According to HSE06 on r2SCAN geometries, a Zn atom (bonded to 4 O; 3.62 Å from the defect) at an O vacancy holding two H (charge +2; as one H on metal and a hydroxyl; the missing O was bonded to 3 In and 1 Zn; nearest metals Zn at 1.8 Å, In at 2.2 Å, In at 2.3 Å, In at 2.8 Å and In at 3.0 Å) in amorphous In-Zn-O with In:Zn = 1:1 (remark: such values missed their lab check; a learned potential made the glass) has a C_Q (e²qQ/h) of ⁶⁷Zn of 38.7 MHz.
At the r²SCAN level, TiSi2 (Cmcm) (C49 (a < c < b), (010)/[100] shear system, other stresses relaxed) shows a stiffness of the softest long-wavelength acoustic mode at a shear strain of 14% of 51.1 GPa and a stiffness of the softest long-wavelength acoustic mode at a shear strain of 17.5% of 34.5 GPa.
According to r2SCAN molecular dynamics, one impact of a neutral 50 eV Ar atom on Si(111), with one H on each top Si atom, after 5.2 exchanges per nm² of H for Cl (incident along the normal, on a line that passes 1.16 Å from Cl 2.0 Å above the top and 1.16 Å from Si 0.1 Å below the top, slab at 0 K, depths below the host's highest atom, negative above it) (remark: one trajectory, not a mean) has a distance from the impinging particle to its closest neighbor after 23.3 fs of simulation time of 1.82 Å, a distance from the impinging particle to its closest neighbor after 28.7 fs of simulation time of 2.45 Å, a distance from the impinging particle to its closest neighbor after 77.5 fs of simulation time of 1.84 Å, a distance from the impinging particle to its closest neighbor after 195.4 fs of simulation time of 2.53 Å, a distance from the impinging particle to its closest neighbor after 332.3 fs of simulation time of 3.50 Å and a distance from the impinging particle to its closest neighbor after 443.6 fs of simulation time of 3.46 Å.
At the TASK on r2SCAN geometries level, Mo-doped MgZnO2 (Pmc2₁), 6.25% Mo_Zn, 1.3×10²¹ cm⁻³ (ordered alloy, periodic array of neutral dopants, at the undoped r2SCAN lattice, site symmetry 1, no spin-orbit coupling) (remark: not checked against measurements; another form is close in energy, and other methods may prefer it) shows a theoretical mean energy of the fourth-lowest majority-spin impurity band in the gap (above the valence band edge) of 3.21 eV, a theoretical bottom of the fourth-lowest majority-spin impurity band in the gap (above the valence band edge) of 3.17 eV, a theoretical top of the fourth-lowest majority-spin impurity band in the gap (above the valence band edge) of 3.22 eV, a filling of the fourth-lowest majority-spin impurity band in the gap of 100 %, a share on Mo of the fourth-lowest majority-spin impurity band in the gap of 72 % and a share on Mo's neighbors of the fourth-lowest majority-spin impurity band in the gap of 21 %.
At the r2SCAN on HSE06 geometries level, the N–Sr complex (N_O–Sr_Hf) in HfZrO4 (Pc) (polar orthorhombic phase, Hf and Zr in alternate (001) planes, charge 0, spin 1/2, on the O site with 2 Hf and 1 Zr at a mean 2.11 Å, about C1 symmetry, nucleus: Hf with 7 O at 2.03 to 2.37 Å, 3.0 Å from the atom with the most spin) shows a N↑ − N↓ in the atom's Voronoi cell of 0.009 electrons.
According to r²SCAN, a Zn atom (neighbours O at 1.89, 1.96 and 1.97 Å; H at 1.73 Å; nearest metal In at 2.98 Å; 1.73 Å from the defect) at interstitial H (charge -1; as H on metal; nearest metals Zn at 1.7 Å, In at 2.1 Å, In at 2.2 Å, In at 3.0 Å and In at 3.0 Å) in amorphous In-Zn-O with In:Zn = 2:1 (remark: not checked against measurements; a learned potential made the glass; usually not the lowest form at this charge; without the cell's charged background, about 0.2 eV higher per unit of positive charge; with the core hole its sign may differ) has a Zn 1s BE shift (initial state only) vs. mean Zn BE of the defect-free film of 0.23 eV and an initial-state ΔBE(Zn 1s) vs. the same atom without the defect of 0.14 eV.
At the rev-vdW-DF2//r2SCAN+rVV10 level, the reaction O-H* + SnBr4 → O-SnBr3* + HBr (first ligand exchange) on α-cristobalite SiO2(101) with 4.9 single silanols per nm² (1.63 nm² cell) (remark: r2SCAN+rVV10 missed its lab check on barriers) shows a reaction barrier with respect to the adsorbed initial state of 0.77 eV, an E_TS relative to the separated reactants of 0.25 eV, a back-reaction barrier from the surface-bound products of 0.23 eV and an overall energy barrier including desorption (largest rise from any state to a subsequent one) of 1.03 eV.
At the HSE06 level, Mg on Hf's site near the interface of monoclinic HfO2(001) on amorphous SiO2 (1.2 Å into the monoclinic HfO2 from interface 2, at a site bonded to 7 O) (remark: one site in one model) shows a net spin polarization N↑ − N↓ in charge state +1 of 1 Bohr magnetons, a shortest bond length of the Mg atom, to O, charge state +1 of 2.005 Å, an IAO atomic charge of Mg for the defect in charge state +1 of 1.64 e and a maximum on-site spin moment from Hirshfeld partitioning, on O, charge state +1 of 0.85 Bohr magnetons.
At the PBEsol on r2SCAN+rVV10 geometries level, a shorted capacitor of polar (Pca21) Hf0.5Zr0.5O2 (111) between Ru(0001) electrodes (6 cation planes thick, ordered alloy, hcp Ru strained to fit the film, single domain, polarization counted from cubic fluorite, with Ga in place of all the outermost cations and 1/2 O removed for each outermost cation at its top interface, at the bottom electrode) (remark: the same calculation in r2SCAN+rVV10 missed its lab check; an interface reacted; includes any change in the interface's bonding) shows an electron barrier with polarization pointing away from the electrode minus that with it pointing toward the electrode of -0.15 eV.
At the r2SCAN+rVV10//rev-vdW-DF2 level, the Mo(111) surface with adsorbed Mo(acac)2 (acac: acetylacetonate) (remark: the same calculation in rev-vdW-DF2 missed its lab check) shows a formation energy w.r.t. Mo(s) + CH4(g) + H2O(g) + H2(g) of 5.78 eV.
At the CCSD(T)//ωB97X-D3(BJ) level, the gas-phase dissociative ionization e⁻ + Hf(NMe2)(OH)3 → Hf(NMe2)(OH)2 + OH⁺ + 2 e⁻ (remark: not checked against measurements) shows an E_th (thermochemical, 0 K) of 18.56 eV.
According to r²SCAN, a Cl interstitial defect in Ti2AlC (P6_3/mmc) (ground-state configuration, Cl adjacent to 2 Ti and 3 Al, Cl2 gas as the Cl reservoir) (remark: not checked against measurements) has a solution energy E_sol excluding zero-point energy of 0.71 eV and a dissolution energy including zero-point vibrational energy of 0.75 eV.
According to RPBE on rescaled r2SCAN geometries, one F atom captured by the Si monovacancy in MoSi2 (I4/mmm) (1 Mo and 4 Si around the F atom, energy to form the vacancy counted, F2 gas as the F source, removed Si placed in a pure Si reservoir) (remark: not checked against measurements; vacancy energies converge slowly with the cell's size in this crystal) has a solution energy E_sol excluding zero-point energy of 0.85 eV and an E_sol incl. r2SCAN ZPE of 0.87 eV.
At the rev-vdW-DF2 level, the band of the O-H stretch of OH bonded to two Al (one mode per cell) at the reacting site after the step O-SiMe3* + AlMe3 → O-AlMe2* + SiMe4 (earlier: SiMe3(NMe2) binds at O-H and loses NMe2 as HNMe2) on hydroxylated α-Al2O3(0001) with a bridging OH density of 15.3 nm⁻² (cell area 1.4 nm²) (remark: the product may have lower forms) shows an avg. bond length (stretching bonds) of 0.968 Å.
At the r2SCAN+rVV10 level, the band of the skeletal bend at C bonded to Mo and O (mixed with the skeletal bend at Mo bonded to three Al and five C; the 3rd highest in wavenumber of 4 such; 2 modes per cell) at the reacting site after the step Mo(CO)6 → Mo(CO)5* + CO* on adsorbate-free Al(111) (cell area 1.1 nm²) (remark: such values missed their lab check in r2SCAN+rVV10; the product may have lower forms) shows an intensity-weighted centroid of the harmonic frequencies of 375 cm⁻¹.
According to HSE06, the Be–vacancy complex (Be_Ga–Va_O) in β-Ga2O3 (C2/m) (with the Ga site 6-coordinated by O (⟨d⟩ = 2.00 Å) and the O site 3-coordinated by Ga (⟨d⟩ = 1.87 Å), net spin moment 1 μ_B at q = 0, 0 μ_B at q = -1, q = 0 metastable) (remark: one charge is never the lowest (negative U); the host also self-traps holes; such values missed their lab check) has an emission linewidth at 0 K for hole capture by the -1 charge state of 0.51 eV.
According to CCSD(T)//ωB97X-D3(BJ), the gas-phase EI fragmentation pathway MoCl5(NH2) + e⁻ → [MoCl5]⁺ + NH2 + 2e⁻ (remark: not checked against measurements; some of this molecule's thresholds have a large triples correction) has an E_th (thermochemical, 0 K) of 10.78 eV.
According to r2SCAN molecular dynamics, the recoil ejection of O from the surface of fluorinated bixbyite Y2O3(111), with 9.3 F per nm² (O atom 0.35 Å below the topmost atom, with 3 O-Y bonds to the surface, 10.97 eV recoil along the outward surface normal, 1.94 nm² cell, 0 K, single trajectory) has a sphere-integrated magnetic moment on the O after 50.41 fs of 1.08 Bohr magnetons and a sphere-integrated magnetic moment on the O after 62.06 fs of 1.13 Bohr magnetons.
At the HSE06 level, vanadium (V, which isn't a vacancy) on Zr's site in monoclinic ZrO2 (P21/c) (charge 0, spin 1/2, about C1 symmetry, nucleus: Zr with 7 O at 2.07 to 2.28 Å, 3.31 Å from the atom with the most spin) (remark: hardly checked against measurements for such a metal; the isotropic part is numerically unsure by about 3 MHz; the isotropic part lacks core polarization) shows an A(⁹¹Zr) principal value (smallest in magnitude) of -6.57 MHz, an intermediate-magnitude principal value of the ⁹¹Zr hyperfine tensor of -7.04 MHz and a largest-magnitude principal value of the ⁹¹Zr hyperfine tensor of -9.13 MHz.
According to r²SCAN, interstitial F at the coherent interface of C54 TiSi2(001) with O-terminated α-quartz SiO2(0001) (1 solute atom/0.59 nm², supercell matching 1:1 surface cells, rotation θ = 0.1°, ε(SiO2) = -2.9%, -3.4%, with a < b < c) (remark: not checked against measurements; an idealized interface, with no sites tried inside the SiO2; the fracture surfaces are metastable; the host has moments that may be an artifact; the conductor would break within itself first; the bare oxygen-rich face may have a lower form) has a free-surface segregation energy from an interstitial site in bulk TiSi2 (negative if bound), solute on the TiSi2 fracture surface of -5.58 eV.
At the r²SCAN level, an O atom (bonded to 2 Ga and 1 Zn; 3.60 Å from the defect) at an O vacancy holding one H (charge +1; as H on metal; the missing O was bonded to 3 Ga; nearest metals Ga at 1.8 Å, Ga at 1.9 Å, Ga at 2.8 Å, Ga at 3.5 Å and Ga at 3.7 Å) in amorphous Ga-Zn-O with Ga:Zn = 2:1 (remark: not checked against measurements; a learned potential made the glass; includes a lasting rearrangement of the glass; without the cell's charged background, about 0.2 eV higher per unit of positive charge; with the core hole its sign may differ) shows an O 1s BE shift (initial state only) vs. mean O BE of the defect-free film of -0.28 eV and an initial-state ΔBE(O 1s) vs. the same atom without the defect of -0.06 eV.
At the HSE06 level, a Ti interstitial defect in diamond-cubic Ge (at the measured lattice, charge +1, spin 3/2, about Td symmetry, nucleus: Ti with 10 Ge at 2.57 to 2.88 Å, part of the defect and with the most spin) (remark: transition-metal guests' couplings missed their lab check; much of the isotropic part may be the PAW potential's error; the orbital term is left out, and may be large) shows a smallest-magnitude principal value of the ⁴⁷Ti hyperfine tensor of 17.9 MHz, an intermediate-magnitude principal value of the ⁴⁷Ti hyperfine tensor of 17.9 MHz, a principal titanium-47 hyperfine parameter of greatest magnitude of 17.9 MHz and a core-polarization contribution to the ⁴⁷Ti isotropic hyperfine coupling of 30.8 MHz.
According to DD-RSH-CAM, a F interstitial defect in Al8SbAs7 (F-43m) (chemically ordered alloy) has a shortest F–Al separation, defect charge +1 of 1.73 Å, a shortest F–Al separation, defect charge 0 of 1.83 Å and a shortest F–Al separation, defect charge -1 of 2.03 Å.
According to binary-encounter-Bethe (BEB) theory on Hartree-Fock orbitals with an ωB97M-V threshold, gaseous AlH(NiPr2) (name: (diisopropylamido)hydridoaluminium) (remark: this method missed its lab check) has a peak total electron-impact ionisation cross-section of 21.5 Å².
According to r2SCAN with HSE06 band edges, a Pt interstitial defect in InAl7N8 (Cm) (ordered compound, μ_i set to the pure elements) (remark: a lower state may be missing; not checked against measurements) has an energy of defect formation with the Fermi level at the gap centre of 5.64 eV and a stable charge state q at midgap E_F of 0.00 e.
According to r2SCAN on r2SCAN+rVV10 geometries, the reaction S-S + H2O → S-OH + H-S of one molecule with one S-S bond in non-crystalline GeS2 (typical single bond, r = 2.05 Å, attacked S (1 S, 1 Ge), leaving S (1 S, 1 Ge, 101° to the bond)) (remark: barely checked against measurements; a learned potential made the glass; probably about 0.2 eV too low, to judge by coupled cluster on molecules; the highest of 2 saddles) has an E_TS (vs. free gas + empty glass) of 2.67 eV and a barrier height from the molecule's lowest-energy configuration adjacent to the bond of 2.86 eV.
According to r2SCAN ΔSCF on r2SCAN+rVV10 geometries, an N atom (in C8H24N4Ta; bonded to 2 C and Ta; one of 4 alike) of the adsorbed product of the step O-H* + Ta(NMe2)5 → O-Ta(NMe2)4* + HNMe2 on hydroxylated anatase TiO2(001), with 4.7 terminal OH per nm² (coverage 0.78 per nm²) (remark: its lab check passed, but had no case like this; the real surface's full reconstruction is left out; the product may have lower forms) has a N 1s core ionization energy (relative to the vacuum level of the surface with no adsorbate, calibrated using one experimental peak) of 403.66 eV.
At the r²SCAN level, an O atom (neighbours Zn at 1.88 Å (which has 3 O), Zn at 1.97 Å (4 O), In at 2.00 Å (4 O); 2.32 Å from the defect) at an O vacancy holding one H (charge 0; as H on metal; the missing O was bonded to 2 In and 1 Zn; nearest metals Zn at 1.9 Å, In at 1.9 Å, In at 2.9 Å, In at 2.9 Å and Ga at 3.2 Å) in amorphous In-Ga-Zn oxide (In:Ga:Zn = 4:2:3) (remark: a learned potential made the glass; this form is never the stable one in HSE06) shows a N_s↑ − N_s↓ in the atom's PAW sphere of 0.002 electrons and a p-electron spin moment of the atom within its PAW sphere of 0.052 electrons.
According to HSE06, Al-site Os in wurtzite AlN (P6_3mc) (total magnetic moment 2 μB for q = +3 and 1 μB for q = +2) has a mass-weighted lattice relaxation ΔQ between the +3 and +2 charge states of 1.86 amu^½ Å and a ΔR_max between charge states +3 and +2 of 0.11 Å.
According to PBEsol on HSE06 geometries, S on O's site next to a vacancy of O in wurtzite ZnO (P63mc) (charge +1, spin 1/2, about Cs symmetry, nucleus: O with 4 Zn at 1.93 to 2.00 Å, 1.93 Å from the atom with the most spin, mean of 2 alike) (remark: this charge is never the stable one) has a ¹⁷O hyperfine coupling (A_xx + A_yy + A_zz)/3 of -10.7 MHz, a ¹⁷O dipolar hyperfine coupling T (A∥ = a_iso + 2T) of -4.18 MHz, an oxygen-17 quadrupole coupling constant (QCC) of -1.48 MHz and a N↑ − N↓ in the atom's Voronoi cell of 0.027 electrons.
According to HSE06, the N–N complex (N_O–N_O) in bixbyite In2O3 (Ia-3) (charge +2, spin 1, about C2 symmetry, nucleus: In with 5 O at 2.13 to 2.17 Å and 1 N at 2.43 Å, 2.43 Å from the atom with the most spin, mean of 2 alike) (remark: the isotropic part lacks core polarization) has a ¹¹⁵In hyperfine A-tensor eigenvalue with the smallest absolute value of 102 MHz, a principal ¹¹⁵In hyperfine coupling constant of intermediate magnitude of 104 MHz and an A(¹¹⁵In) principal value (largest in magnitude) of 132 MHz.
According to LAK ΔSCF on r2SCAN geometries, an O atom (of a hydroxyl; neighbours Ga at 1.89 Å (which has 4 O), Ga at 1.91 Å (5 O); H at 0.972 Å; 0.97 Å from the defect) at interstitial H (charge -1; as a hydroxyl; nearest metals Ga at 2.5 Å, Ga at 2.6 Å, Ga at 2.8 Å, Ga at 3.0 Å and Ga at 3.2 Å) in amorphous In-Ga-O with In:Ga = 1:5 (remark: a learned potential made the glass; metals trap two of the electrons, and in HSE06 such forms are almost never as stable as charge +1; includes a lasting rearrangement of the glass; without the cell's charged background, about 0.2 eV higher per unit of positive charge) has an O 1s chemical shift in binding energy, referenced to the average of all O sites in the defect-free film of 2.08 eV.